Simulation summary

AlGaSeSTe (Cc, monoclinic) | HSE12 (remark: doubtful: it includes the strain energy of another functional's geometry) | alloy formation enthalpy from the Cc parent compounds Ga₂SeSTe and Al₂SeSTe 7.386 meV per atom